Calculations on Pd substituting for Si in 4H-SiC (4H polytype, charge -2, spin 1, on the hexagonal site of Si, about C3v symmetry, nucleus: Si with 4 C at 1.80 to 1.90 Å, 3.08 Å from the atom with the most spin, mean of 3 alike) with r²SCAN on HSE06 geometries (remark: the ground state is unsure; the isotropic part lacks core polarization) yield an isotropic hyperfine interaction with the ²⁹Si nucleus of -8.59 MHz and a ²⁹Si anisotropic hyperfine parameter b (with A∥ = a + 2b) of -0.54 MHz.

With PBEsol on HSE06 geometries, we obtain for a Ca interstitial defect in Si-I (charge 0, spin 1, about C3v symmetry, nucleus: Si with 4 Si at 2.34 to 2.36 Å, 4.56 Å from the atom with the most spin, mean of 6 alike) (remark: probably depends on the cell's size; rough, as it's sensitive to the k-mesh; the isotropic part lacks core polarization) an isotropic hyperfine interaction with the ²⁹Si nucleus of -16.8 MHz and a ²⁹Si anisotropic hyperfine parameter b (with A∥ = a + 2b) of 0.03 MHz.